amorphous InZnO_x (In/Zn = 1/1), O atom (bonded to 3 In and 1 Zn; 2.62 Å from the defect) at interstitial H (charge -1; as H on metal; nearest metals In at 1.8 Å, Zn at 1.9 Å, In at 2.5 Å, In at 2.8 Å and Zn at 2.8 Å) by HSE06 on r2SCAN geometries (remark: such values missed their lab check; a learned potential made the glass; usually not the lowest form at this charge) → ¹⁷O quadrupole coupling constant (C_Q) 2.52 MHz
amorphous phase of In-Ga-Zn-O with 2:1:1 cation stoichiometry, O atom (bonded to 1 In and 2 Ga; 3.11 Å from the defect) at an O vacancy (charge 0; the missing O was bonded to 1 In, 1 Ga and 1 Zn; nearest metals Ga at 1.5 Å, In at 1.7 Å, Zn at 2.0 Å, Ga at 3.1 Å and Zn at 3.5 Å) by DFT-r2SCAN (remark: such values missed their lab check; a learned potential made the glass) → ¹⁷O quadrupole coupling constant (C_Q) 4.07 MHz, electric field gradient asymmetry parameter 0.16
amorphous InGaZnO₄, O atom (bonded to 2 In and 2 Zn; 2.82 Å from the defect) at an O vacancy holding one H (charge +1; as H on metal; the missing O was bonded to 3 In and 1 Ga; nearest metals In at 2.1 Å, In at 2.2 Å, Ga at 2.3 Å, In at 2.3 Å and Ga at 3.3 Å) by LAK on r2SCAN geometries (remark: such values missed their lab check; a learned potential made the glass) → ¹⁷O quadrupole coupling constant (C_Q) 2.54 MHz
amorphous In-Ga-Zn oxide (In:Ga:Zn = 2:1:3), O atom (bonded to 3 In and 1 Zn; 3.10 Å from the defect) at an O vacancy (charge 0; the missing O was bonded to 1 In, 1 Ga and 2 Zn; nearest metals Ga at 1.7 Å, In at 1.9 Å, Zn at 2.0 Å, Zn at 2.6 Å and Ga at 2.8 Å) by HSE06 on r2SCAN geometries (remark: such values missed their lab check; a learned potential made the glass; it may ionize in a larger cell) → ¹⁷O quadrupole coupling constant (C_Q) 3.07 MHz
amorphous phase of In-Ga-Zn-O with 1:3:2 cation stoichiometry, O atom (bonded to 2 Ga and 1 Zn at 1.79 to 2.24 Å), non-defective cell, melt-quench realization 3 by DFT-r2SCAN (remark: such values missed their lab check; a learned potential made the glass; the sign means little, as η is near 1) → ¹⁷O quadrupole coupling constant (C_Q) -5.55 MHz, electric field gradient asymmetry parameter 0.90
amorphous In-Zn oxide (In:Zn = 2:1), O atom (bonded to 3 In and 1 Zn; 3.89 Å from the defect) at interstitial H (charge -1; as a hydroxyl; nearest metals In at 2.5 Å, Zn at 2.6 Å, In at 2.7 Å, In at 2.9 Å and In at 2.9 Å) by LAK on r2SCAN geometries (remark: such values missed their lab check; a learned potential made the glass; it may ionize in a larger cell; metals trap two of the electrons, and in HSE06 such forms are almost never as stable as charge +1; includes a lasting rearrangement of the glass) → ¹⁷O quadrupole coupling constant (C_Q) 3.14 MHz
amorphous InZnO_x (In/Zn = 1/2), O atom (bonded to 2 In and 2 Zn at 1.95 to 2.23 Å), non-defective cell, melt-quench realization 2 by DFT-r2SCAN (remark: such values missed their lab check; a learned potential made the glass) → ¹⁷O quadrupole coupling constant (C_Q) 2.70 MHz, electric field gradient asymmetry parameter 0.68
amorphous phase of In-Ga-Zn-O with 1:3:6 cation stoichiometry, O atom (bonded to 1 Ga and 3 Zn; 2.93 Å from the defect) at an O vacancy holding one H (charge -1; as H on metal; the missing O was bonded to 1 Ga and 3 Zn; nearest metals Ga at 1.8 Å, Zn at 1.9 Å, Zn at 2.2 Å, Zn at 2.6 Å and Zn at 3.3 Å) by HSE06 on r2SCAN geometries (remark: such values missed their lab check; a learned potential made the glass; metals trap two of the electrons, and in HSE06 such forms are almost never as stable as charge +1) → ¹⁷O quadrupole coupling constant (C_Q) 4.98 MHz
amorphous phase of In-Ga-Zn-O with 1:1:2 cation stoichiometry, O atom (bonded to 1 In, 1 Ga and 1 Zn; 2.99 Å from the defect) at an O vacancy (charge +2; the missing O was bonded to 1 In and 2 Ga; nearest metals In at 2.2 Å, Ga at 3.0 Å, Ga at 3.0 Å, Zn at 3.1 Å and Ga at 3.4 Å) by HSE06 on r2SCAN geometries (remark: such values missed their lab check; a learned potential made the glass) → ¹⁷O quadrupole coupling constant (C_Q) 6.46 MHz
amorphous In-Ga-Zn oxide (In:Ga:Zn = 1:2:1), O atom (bonded to 1 In and 3 Ga; 3.61 Å from the defect) at interstitial H (charge +1; as a hydroxyl; nearest metals Ga at 2.5 Å, In at 2.7 Å, Zn at 2.7 Å, In at 2.9 Å and Ga at 2.9 Å) by DFT-r2SCAN (remark: such values missed their lab check; a learned potential made the glass) → ¹⁷O quadrupole coupling constant (C_Q) -3.08 MHz, electric field gradient asymmetry parameter 0.36
amorphous phase of In-Ga-Zn-O with 5:1:3 cation stoichiometry, O atom (bonded to 3 In and 1 Zn at 1.97 to 2.20 Å), non-defective cell, melt-quench realization 1 by HSE06 on r2SCAN geometries (remark: such values missed their lab check; a learned potential made the glass) → ¹⁷O quadrupole coupling constant (C_Q) 1.23 MHz
amorphous phase of In-Ga-Zn-O with 10:1:1 cation stoichiometry, O atom (bonded to 4 In; to 3 In without the defect; 2.90 Å from the defect) at interstitial H (charge +1; as a hydroxyl; nearest metals In at 2.5 Å, In at 2.6 Å, In at 2.8 Å, In at 2.9 Å and In at 2.9 Å) by DFT-r2SCAN (remark: such values missed their lab check; a learned potential made the glass; the structure isn't a minimum in HSE06; includes a lasting rearrangement of the glass) → ¹⁷O quadrupole coupling constant (C_Q) -3.22 MHz, electric field gradient asymmetry parameter 0.41
amorphous Ga-Zn oxide (Ga:Zn = 5:1), O atom (bonded to 3 Ga; 3.44 Å from the defect) at an O vacancy holding one H (charge -1; as H on metal; the missing O was bonded to 3 Ga; nearest metals Ga at 1.6 Å, Ga at 1.8 Å, Ga at 2.1 Å, Ga at 3.4 Å and Ga at 3.4 Å) by LAK on r2SCAN geometries (remark: such values missed their lab check; a learned potential made the glass; metals trap two of the electrons, and in HSE06 such forms are almost never as stable as charge +1) → ¹⁷O quadrupole coupling constant (C_Q) 5.59 MHz
amorphous InZnO_x (In/Zn = 1/3), O atom (bonded to 2 In and 2 Zn; 2.70 Å from the defect) at an O vacancy (charge 0; the missing O was bonded to 3 In and 1 Zn; nearest metals In at 2.0 Å, In at 2.0 Å, In at 2.7 Å, Zn at 2.7 Å and Zn at 2.9 Å) by HSE06 on r2SCAN geometries (remark: such values missed their lab check; a learned potential made the glass; it may ionize in a larger cell) → ¹⁷O quadrupole coupling constant (C_Q) -2.18 MHz
amorphous GaZnO_x (Ga/Zn = 1/5), O atom (bonded to 4 Zn; 3.06 Å from the defect) at interstitial H (charge -1; as a hydroxyl; nearest metals Zn at 2.2 Å, Ga at 2.3 Å, Zn at 2.5 Å, Zn at 2.6 Å and Zn at 2.7 Å) by HSE06 on r2SCAN geometries (remark: such values missed their lab check; a learned potential made the glass; metals trap two of the electrons, and in HSE06 such forms are almost never as stable as charge +1; includes a lasting rearrangement of the glass; the sign means little, as η is near 1) → ¹⁷O quadrupole coupling constant (C_Q) 1.69 MHz
amorphous Ga-Zn oxide (Ga:Zn = 1:1), O atom (bonded to 2 Ga and 2 Zn; 2.71 Å from the defect) at an O vacancy holding one H (charge +1; as H on metal; the missing O was bonded to 2 Ga and 1 Zn; nearest metals Zn at 1.9 Å, Ga at 2.1 Å, Ga at 2.2 Å, Ga at 3.2 Å and Zn at 3.2 Å) by HSE06 on r2SCAN geometries (remark: such values missed their lab check; a learned potential made the glass) → ¹⁷O quadrupole coupling constant (C_Q) -2.50 MHz